Crystal  Space group  Theory  Remark  Result
KSb5O12  No. 8  DFT-r2SCAN  -  net magnetization 0.00 μB per atom
black orthorhombic PbCsI3  -  r2SCAN+rVV10  the crystal is unstable  ΔE for I(s) release 1.12 eV/atom